Calculated properties

Within r2SCAN+rVV10, rubidium potassium beryllium phosphide (Rb2K2BeP2) in R-3m, rhombohedral is found to have a magnitude of CQ(K) of 4.34 MHz, a highest nuclear quadrupole resonance frequency of potassium of 2.17 MHz, a Vzz(Be) of -1.26 ×10²¹ V/m², an electric field gradient asymmetry η at the beryllium nucleus of 0.00, a magnitude of CQ(Be) of 1.61 MHz and a highest nuclear quadrupole resonance frequency of beryllium of 0.805 MHz.